First-principles data

crystal & space group & method & result \\
\hline
Li$_{6}$Zr$_{2}$O$_{7}$ & C2/c & HSE06 & theoretical least direct gap 5.74 eV \\
Ho$_{2}$Ir$_{3}$Ga$_{9}$ & Cmcm & r²SCAN & density 11.11 g/cm³; energy above competing phases -62 meV/atom; states at Fermi level 0.25 per eV per atom \\
MnFe$_{4}$SiB$_{2}$ (114) & I4/mcm & r²SCAN & surface energy 2.5 J/m² \\
RbGe$_{3}$As$_{3}$ & Pnma & r2SCAN+rVV10, with faces that a learned potential relaxed and DFT didn't & formation energy of a 5 nm particle, from slabs that a learned potential relaxed and DFT didn't -0.140 eV per atom \\
Ag$_{16}$Mg$_{7}$SnGe$_{8}$O$_{32}$ & I$\bar{4}$ & r²SCAN & magnetic moment 0.0 μB per atom \\
Cs$_{2}$Hg$_{3}$Se$_{4}$ & Ibam & G0W0 from r2SCAN (with r2SCAN's spin-orbit coupling added) & theoretical least direct gap by G0W0 with spin-orbit coupling 2.61 eV; theoretical excess of the least direct gap over the band gap by G0W0 with spin-orbit coupling 0.00 eV \\
MgVO$_{3}$ & P$\bar{1}$ & r²SCAN & largest atomic moment 0.73 μB; magnetisation 0.00 T; lead of parallel spins over the best other order -14 meV per magnetic atom \\
GeSiTe3 & P21/c & r²SCAN & formation energy 0.0 eV per atom \\